Computed values

crystal & space group & system & functional & theoretical E$_{gap}$ [eV] & observed \\
\hline
NbMoSe4 & - & sheet, +0.75% biaxial strain in its plane & GFN1-xTB (tight binding) & 0.0 & - \\
MoVTe2Se2 & P3m1 & +1.5% biaxial strain in the (0001) plane & rev-vdW-DF2 & 0.0 & - \\
wurtzite copper(I) bromide & - & - & HSE & 2.2 & CuBr (F-43m): band gap 2.94 eV (298 K) \\
AlGaAs$_2$ & No. 31 & - & GGA-PBEsol & 1.0 & - \\